Simulation summary

1. Li₃SbNi₂O₆ in C2/c: LDA+U (remark: doubtful: it includes the strain energy of another functional's geometry) energy difference ΔE with respect to the C2/m arrangement having 67% dissimilar-atom pairs 99.35 meV/atom
2. Zr₂SnPtS₈ in C2/m, ordered, space group C2/m, 33% unlike pairs: PBE energy difference ΔE with respect to the C2/m arrangement having 67% dissimilar-atom pairs -26.38 meV/atom